DFT results

r²SCAN's bands fitted to HSE06's (with spin-orbit coupling) run on N4 Sn1 Sr4 (P-1) finished: band gap of the bands used, in HSE06 with spin-orbit coupling = 1.67 eV
r²SCAN's bands fitted to HSE06's (with spin-orbit coupling) run on ordered Mg0.2Zn0.8Te (I-4), temperature: 600, bands: hse06, carriers: electrons, doping: 19 finished: band gap of the bands used, in HSE06 with spin-orbit coupling = 2.19 eV
r²SCAN's bands fitted to HSE06's (with spin-orbit coupling) run on ordered SrSe0.5S0.5 (R-3m) finished: band gap of the bands used, in HSE06 with spin-orbit coupling = 3.05 eV
r²SCAN's bands fitted to HSE06's (with spin-orbit coupling) run on Hf1 Te3 Tl2 (P21/m), temperature: 600, bands: hse06, carriers: holes, doping: 19 finished: band gap of the bands used, in HSE06 with spin-orbit coupling = 0.27 eV
r²SCAN's bands fitted to HSE06's (with spin-orbit coupling) run on Te1 Zn1 finished: band gap of the bands used, in HSE06 with spin-orbit coupling = 2.02 eV
r²SCAN's bands fitted to HSE06's (with spin-orbit coupling) run on In1 P1 finished: band gap of the bands used, in HSE06 with spin-orbit coupling = 1.33 eV
r²SCAN's bands fitted to HSE06's (with spin-orbit coupling) run on Ga4 Ge1 Sb2 Se1 (I-4), temperature: 600, bands: hse06, carriers: electrons, doping: 19 finished: band gap of the bands used, in HSE06 with spin-orbit coupling = 0.71 eV
r²SCAN's bands fitted to HSE06's (with spin-orbit coupling) run on In1 S6 Sc3 (R3) finished: band gap of the bands used, in HSE06 with spin-orbit coupling = 2.38 eV